crystal & space group & system & theory & remark & metastable (2+/+) charge transition level above the VBM [eV] & metastable (2+/+) charge transition level below the CBM [eV] & metastable (+/0) charge transition level above the VBM [eV] & metastable (+/0) charge transition level below the CBM [eV] \\
\hline
ZrSiO4 & I41/amd, no. 141 & H_{i}–Va_{O} & DFT-HSE06 & the atom fills the vacancy & 0.56 & 5.89 & 5.48 & 0.97 \\